First-principles data

formula, symmetry, case, theory, remark, result
"Hf(NMe2)4 adsorbed on bare tetragonal SrTiO3(001), TiO2-ended", -, "undissociated, 0.83 molecules/nm²", r2SCAN+rVV10, "partly dissociated, with a bond stretched by over 18%; the real surface's reconstruction is left out; at best metastable, as a reacted form is lower in r2SCAN+rVV10; a bond of the surface opens", shortest bond from adsorbate Hf to surface O 2.10 Å; shortest bond from adsorbate N to surface Ti 2.05 Å; largest change in Hf-N bond length on adsorption 0.413 Å; largest change in C-N bond length on adsorption 0.031 Å; largest change in C-H bond length on adsorption -0.014 Å
2H-WSe2, -, "P on the Se site neighboring a W-site vacancy, 2H polytype, at the measured lattice, charge -1, Cs symmetry, local vibrational mode: the highest of 2", RPBE, the ground state's spin is unsure, harmonic wavenumber 386 cm-1
hydrolysis of the Si–N bond in the silicon nitride cluster model Si(NH2)2(OH)-NHSiH3 by water in aqueous solution, -, "+4 explicit H2O, pure H2O, associative", LC-ωPBE-D3(BJ)/SMD//B3LYP-D4, "this method missed its lab check; in ωB97M-V/SMD it lies below a neighboring minimum, so is no barrier from that side", "Gibbs energy of the fourth transition state relative to the separated reactants (H transfer, 25 °C) 21.4 kJ/mol"
Al, Fm-3m, "randomly placed Ge atoms on Al sites, 5.8 per 100 lattice sites, atoms at rest, averaged over directions", PBEsol + Kubo-Greenwood, -, residual resistivity 3.7 μΩ cm; residual resistivity per defect concentration 0.64 μΩ cm per % of sites
"AlN(0001), with NH2 on three in four of the top Al atoms and NH3 on the rest", -, "recoil ejection of H from the surface, kick along the outward normal to the H atom, which has 1 H-N bond to the surface and is outermost, 1.00 nm² cell at 0 K", RPBE on r2SCAN geometries, not checked against measurements, frozen-atom removal energy (to take neutral H far away with every atom frozen) 4.81 eV
the aqueous equilibrium [Y(H2O)8]³⁺ + C2H4O7P2⁴⁻ ⇌ [Y(C2H4O7P2)(H2O)4]⁻ + 4 H2O, -, "ligand, in any protonation state: 1-hydroxyethane-1,1-diphosphonate", r2SCAN-D4/SMD//B3LYP-D4 with 12 explicit outer waters, the same calculation in ωB97M-V/SMD missed its lab check; the method's mean absolute error on like measurements is 2.9 log units, log10 of the binding constant at 25 °C 15.7
monoclinic HfO2, -, "La on the Hf site neighboring an interstitial Cu atom, charge +1, spin 1/2, about C1 symmetry, nucleus: O with 1 Cu at 1.92 Å and 3 Hf at 2.13 to 2.21 Å, 1.92 Å from the atom with the most spin", DFT-HSE06, -, isotropic ¹⁷O hyperfine coupling a -40.6 MHz; axial ¹⁷O hyperfine coupling b (A∥ = a + 2b) -16.9 MHz; quadrupole coupling eQVzz/h of ¹⁷O -3.25 MHz; field-gradient asymmetry η 0.86; net spin on the atom (in its Voronoi cell) 0.093 electrons; net s spin on the atom (in its PAW sphere) 0.005 electrons
Mo-Al compound Mo3Al, Pm-3n, Co on the Mo site, optB86b-vdW on r2SCAN geometries, not checked against measurements, solution energy (against bulk Co and bulk Mo) 1.01 eV
amorphous indium gallium zinc oxide with an atomic ratio of In:Ga:Zn = 1:1:4, -, "Ga atom (bonded to 4 O; 2.95 Å from the defect) at an O vacancy (charge +2; the missing O was bonded to 1 Ga and 3 Zn; nearest metals Ga at 1.8 Å, Zn at 2.0 Å, Zn at 2.3 Å, Zn at 2.5 Å and Ga at 2.9 Å)", LAK on r2SCAN geometries, such values missed their lab check; a learned potential made the glass, quadrupole coupling C_Q of ⁷¹Ga 22.7 MHz
amorphous indium gallium zinc oxide with an atomic ratio of In:Ga:Zn = 5:1:6, -, "Zn atom (bonded to 4 O; 3.75 Å from the defect) at an O vacancy with one H 2.7 Å away (charge -1; as H on metal; the missing O was bonded to 1 In, 1 Ga and 1 Zn; the metals nearest to the vacant site are Ga at 1.6 Å, Zn at 1.7 Å, In at 2.3 Å, Zn at 3.2 Å and Zn at 3.7 Å)", LAK on r2SCAN geometries, "such values missed their lab check; a learned potential made the glass; it may ionize in a larger cell; metals trap two of the electrons, and in HSE06 such forms are almost never as stable as charge +1", quadrupole coupling C_Q of ⁶⁷Zn 16.0 MHz
"GaN(0001), with three F for every four top Ga atoms", -, "reaction Ga(Me2amd)2* + F* + H(Me2amd)(g) → Ga(Me2amd)3* + HF(g) (Me2amd = N,N'-dimethylacetamidinate) at a top Ga atom (originally bonded to 3 N and 3 F), 1.40 nm² cell", rev-vdW-DF2//r2SCAN+rVV10, not checked against measurements; a state may be metastable; the polar slab has an unscreened field, reaction energy of the ligand's uptake 0.21 eV
zinc-blende GaAs, F-43m, "Ga on As's site next to O on As's site, charge +1, C1 symmetry, atom: the defect's O, with 3 Ga as neighbours", DFT-r2SCAN, the ground state's spin is unsure; a nearby empty level may soften the modes too much; the cell may be too small, "on-site force constant (stiffest axis, with all other atoms held) 10.7 eV/Å²; on-site force constant (middle axis, with all other atoms held) 9.09 eV/Å²; on-site force constant (softest axis, with all other atoms held) 3.60 eV/Å²"
"H-covered NbN(100) at a coverage of 1.3 H atoms/nm², starting from the clean surface", -, 0.78 nm² surface cell, r2SCAN+rVV10, from a provisional projection, mean ICOHP of the intact back bonds to N before the modification (surface Nb bonded to 1 H of the added atoms) -3.76 eV; mean ICOHP of the intact back bonds to N after the modification (surface Nb bonded to 1 H of the added atoms) -3.30 eV
Rh, Fm-3m, "ledge along [1-12] on the (110)-oriented surface, no reconstruction, monolayer-high", DFT-PBEsol, "the same calculation in r2SCAN+rVV10 missed its lab check; not converged with the slab's thickness or the k-mesh; sensitive to numerical error, as the lowest step costs so little", ratio of step energies (this one's per length to that of the step along [1-10]) 112.23
bare (111)-oriented Ir, -, "band of the antisymmetric Ti-N stretch of N bonded to two C, Ir and Ti (mixed with the skeletal bend at N bonded to two C, Ir and Ti; one mode per cell) at the reacting site after the step Ti(NMe2)4 → Ti(NMe2)3* + NMe2*, cell area 1.0 nm²", rev-vdW-DF2, the product may have lower forms, mean length of the stretching bonds 2.041 Å
diamond cubic Si, Fd-3m, "substitutional Au neighboring an interstitial vanadium atom, net spin moment: 2 μB for charge +2, 1 μB for charge +1", DFT-r2SCAN, may be a broken-symmetry spin state; one charge would lose its carrier to a band, mass-weighted displacement ΔQ between the charge states (+2/+1) 1.03 amu^½ Å; largest displacement of an atom between the charge states (+2/+1) 0.07 Å
CH3OH* → CH3O* + H* on Mo(321) already carrying 7.2 × 10¹⁴ Cl adatoms/cm², -, surface cell area 1.11 nm², optB88-vdW//rev-vdW-DF2, the same calculation in rev-vdW-DF2 missed its lab check on clean surfaces' barriers, "activation barrier from the adsorbed reactant 0.32 eV; reverse activation barrier from the separately adsorbed products 1.45 eV; energy of the transition state less that on the clean surface, both relative to the gas 0.04 eV"
α-cristobalite SiO2(101) with 4.9 single silanols per nm², -, "reaction Ga-O-H* + SiH(NMe2)3 → Ga-O-SiH(NMe2)2* + HNMe2 (next cycle's ligand exchange; following O-H* + GaMe3 → O-GaMe2* + CH4 and then O-GaMe2* + H2O → O-GaMe(OH)* + CH4 and then O-GaMe(OH)* + H2O → O-Ga(OH)2* + CH4; the grafted Ga is bonded to one O and one OH of the surface), 1.63 nm² cell", HSE06-D3(BJ)//r2SCAN+rVV10 with a ωB97M-V cluster correction, not checked against measurements; includes a rearrangement of the surface; the starting surface has a lower form, adsorption energy before reaction (negative if bound) -1.31 eV
Pd adsorbed on free-standing single-layer GaS, -, -, r2SCAN+rVV10, such values missed their lab check, transition level above valence band (+1/0) 0.26 eV; transition level below conduction band (+1/0) 2.54 eV; transition level relative to the vacuum level (+1/0) -6.23 eV
the reaction SiH3N(CH3)2* → N(CH3)2* + SiH3* on Si-terminated tetragonal MoSi2(112) precovered with 2.4 (CH3)3CN per nm², -, 1.65 nm² cell, RPBE//rev-vdW-DF2, "DFT didn't follow the whole path; the reactant is unbound in this method, so this means little", activation barrier from the adsorbed reactant 2.23 eV
hydrogen interstitial (H_i) in amorphous In-Si oxide with In:Si = 14:1, -, "mean over samples, E_F = E_c, versus ½H2", HSE06 (relaxed in HSE06), "a learned potential made the glass; the activation energy is too high, to judge by measurements on In-Ga-Zn oxides", lowest formation energy plus long-range migration barrier (charge +1) -0.21 eV
amorphous In-Zn oxide (In:Zn = 1:2), -, "O atom (bonded to 2 In and 2 Zn; 3.99 Å from the defect) at interstitial H (charge +1; as a hydroxyl; nearest metals Zn at 2.5 Å, Zn at 2.6 Å, Zn at 2.6 Å, Zn at 2.7 Å and Zn at 2.9 Å)", DFT-r2SCAN, such values missed their lab check; a learned potential made the glass, quadrupole coupling C_Q of ¹⁷O -1.89 MHz; field-gradient asymmetry η 0.38
amorphous indium gallium zinc oxide with an atomic ratio of In:Ga:Zn = 2:1:1, -, "In atom (bonded to 4 O; 3.86 Å from the defect) at interstitial H (charge -1; as a hydroxyl; nearest metals Zn at 2.6 Å, Ga at 2.7 Å, In at 2.7 Å, In at 2.7 Å and Zn at 3.1 Å)", DFT-r2SCAN, "not checked against measurements; a learned potential made the glass; it may ionize in a larger cell; metals trap two of the electrons, and in HSE06 such forms are almost never as stable as charge +1; without the cell's charged background, about 0.2 eV higher per unit of positive charge; with the core hole its sign may differ", initial-state In 1s binding-energy shift (relative to its element's mean in the defect-free film) 0.22 eV; initial-state In 1s binding-energy shift (relative to the same atom without the defect) 0.04 eV
the reaction Co(CO)3(NO)* → Co(CO)2(NO)* + CO* on Si-terminated CoSi2(111) precovered with 5.4 I per nm², -, 1.12 nm² cell, rev-vdW-DF2, this method missed its lab check on clean surfaces' barriers; DFT didn't follow the whole path; the clean surface's value is doubtful; it binds differently on the clean surface, "energy of the transition state less that on the clean surface, both relative to the gas 0.22 eV"